Calculated properties

| Formula | Symmetry | System | Theory | Remark | Result |
|---|---|---|---|---|---|
| HfZr<sub>4</sub>C<sub>4</sub>As | I4/mmm | - | SevenNet-l3i5 (machine-learned potential) | without LO-TO splitting | highest-frequency Γ mode without LO–TO splitting 632 cm-1 |
| CsCdAs<sub>3</sub>O<sub>6</sub> | R3 | - | PBEsol | - | bulk modulus B 26 GPa |
| ZrScRu | Pmmm | - | PET-OMat-S (machine-learned potential) | without LO-TO splitting | highest-frequency Γ mode without LO–TO splitting 284 cm-1 |
| C4H8N2O4 | C2/m | +3.6% shear strain between [100] and [010] | GLLB-SC | - | calculated minimum vertical band gap 5.268 eV |
| BTl3Al3Sb7 | R3m | - | SevenNet-l3i5 (machine-learned potential) | - | formation energy from the elements 0.14 eV per atom |
| RhIn<sub>3</sub> | P4<sub>2</sub>/mnm | at 6 GPa | r2SCAN | - | relative volume change -5.780 % |
| ordered PbCdS<sub>0.5</sub>Se<sub>1.5</sub> | Cm | at 4.5 GPa | PBEsol | - | calculated bandgap 0.20 eV |
| ordered InTe<sub>0.25</sub>S<sub>0.75</sub> | C2/m | Cm order with 50% unlike pairs | HSE06 | doubtful: it includes the strain energy of another functional's geometry | energy difference ΔE with respect to the Pm ordered configuration -8.303 meV/atom |